Computed values

## LaRuGe2 (space group R-3m), using the LaNiGe2 cell parameters
r2SCAN results
mean distance to the nearest neighbour: 2.613 Å
mean distance from the Ru site to its 6 nearest neighbours: 2.468 Å